Computed values

Boltzmann equation in PET-MAD, on a structure that the potential relaxed and DFT didn't run on NaLuGe (F-43m), temperature: 300, grain: 50 finished: orientationally averaged κph at room temperature from the BTE with MLIP force constants = 15.23 W/m·K, largest principal value of the lattice thermal conductivity tensor at room temperature (machine learning interatomic potential, phonon BTE) = 15.23 W/m·K, min. principal κL (300 K, BTE, MLIP) = 15.23 W/m·K, κL anisotropy (max/min) at room temperature from the phonon BTE with an ML potential = 1.00, average isotopically pure lattice thermal conductivity at room temperature (BTE, machine-learning potential) = 15.39 W/m·K, average phonon linewidth as a percentage of frequency at room temperature from a BTE calculation with a machine learning potential (MLP) = 1.9 %
GGA-PBEsol run on LiPd (P-6m2) finished: phonon-limited resistivity along the most conductive direction at room temperature = 2.73 μΩ·cm, ρ_max/ρ_min over crystal directions = 3.52, ρph(77 K) from Ziman's resistivity formula = 0.54 μΩ·cm, phonon-limited TCR at room temperature = 0.37 % per K, Drude scattering time τ at room temperature = 34.2 fs, ħω_p (PBEsol) = 6.32 eV